Crystal	Symmetry	System	Method	Result
HfZr3C4	P4/mmm	-0.5% biaxial strain in the (001) plane	GGA-PBEsol	lattice constant a 3.275 Å; lattice parameter c 9.331 Å; ρ 8.300 g cm⁻³; mean NN distance 2.315 Å; distance from carbon to the closest atom in its first coordination shell 2.314 Å; longest center-to-vertex distance in the C coordination polyhedron 2.351 Å
ScAl3B2N6	P3m1	at 8 GPa	GGA-PBE	lattice constant a 2.977 Å; lattice parameter c 14.68 Å; ρ 3.413 g cm⁻³; mean NN distance 1.734 Å; distance from aluminum to the closest atom in its first coordination shell 1.834 Å; longest center-to-vertex distance in the Al coordination polyhedron 1.891 Å
AgCu4As3S4	Pm	at 2 GPa	GGA-PBE	lattice constant a 5.360 Å; lattice constant b 3.846 Å; lattice parameter c 11.38 Å; ρ 5.087 g cm⁻³; mean NN distance 2.265 Å; distance from sulfur to the closest atom in its first coordination shell 2.218 Å
CsLuC2O6	C2/c	-	r²SCAN	lattice constant a 9.007 Å; lattice constant b 9.766 Å; lattice parameter c 7.535 Å; ρ 4.666 g cm⁻³; mean NN distance 1.549 Å; interaxial angle β in the conventional cell 113.2 °
WMoN2	Pnnm	-0.8% biaxial strain in the (001) plane	GGA-PBE	lattice constant a 4.910 Å; lattice constant b 5.703 Å; lattice parameter c 2.874 Å; ρ 12.70 g cm⁻³; mean NN distance 2.174 Å; distance from molybdenum to the closest atom in its first coordination shell 2.174 Å
Ca3BN2Br3	R32	+1% biaxial strain in the (0001) plane	r²SCAN	lattice constant a 16.18 Å; lattice parameter c 11.94 Å; ρ 2.936 g cm⁻³; mean NN distance 2.223 Å; distance from calcium to the closest atom in its first coordination shell 2.304 Å; longest center-to-vertex distance in the Ca coordination polyhedron 2.363 Å
TiV3O6	R3m	-	GGA-PBE	lattice constant a 6.089 Å; lattice parameter c 18.63 Å; ρ 2.470 g cm⁻³; mean NN distance 1.772 Å
TaNbN2	Pm	-2% biaxial strain in the (001) plane	GGA-PBE	lattice constant a 5.794 Å; lattice constant b 2.833 Å; lattice parameter c 7.904 Å; ρ 11.79 g cm⁻³; mean NN distance 2.202 Å; distance from tantalum to the closest atom in its first coordination shell 2.191 Å